DFT results

r2SCAN run on Pd2AuZn6 (P-62m) finished: permittivity at 633 nm (ε1) = -14, permittivity at 633 nm (ε2) = 7.3